DFT results

gallium nitride, Mn–Li complex (Mn$_\text{Ga}$–Li$_\text{i}$), charge 0, spin 5/2, about Cs symmetry, nucleus: Ga with 4 N at 1.90 to 2.02 Å and 1 Li at 2.33 Å, 3.42 Å from the atom with the most spin, mean of 2 alike
functional: HSE06
remark: the isotropic part lacks core polarization
isotropic hyperfine parameter a(⁶⁹Ga): 12.0 MHz
⁶⁹Ga anisotropic hyperfine parameter b (A∥ = a + 2b): 0.69 MHz

beta-gallium oxide, Al–Zn complex (Al$_\text{Ga}$–Zn$_\text{Ga}$), charge 0, spin 1/2, on the Ga site with 4 O at a mean 1.84 Å and the Ga site with 6 O at a mean 2.00 Å, about C1 symmetry, nucleus: Ga with 4 O at 1.83 to 1.87 Å, 3.26 Å from the atom with the most spin
functional: PBEsol on HSE06 geometries
remark: the isotropic part lacks core polarization
isotropic hyperfine parameter a(⁶⁹Ga): -25.4 MHz
⁶⁹Ga anisotropic hyperfine parameter b (A∥ = a + 2b): 0.81 MHz